First-principles data

crystal & space group & case & theory & result \\
\hline
Sr3Nb2O7 & I4/mmm & (101) surface, ending in half a plane of Sr over O, Sr and O & r²SCAN & electron work function 2.12 eV \\
C$_{13}$H$_{10}$Ag$_{3}$As$_{2}$NO$_{5}$ & P-1 & - & r2SCAN+rVV10 & layer exfoliation energy 16.4 meV/Å²; E$_{exf}$ per atom 15 meV per atom; ionization potential of the 2D sheet 4.25 eV; single-layer electron affinity 1.83 eV; monolayer thickness excluding van der Waals radii 16.25 Å \\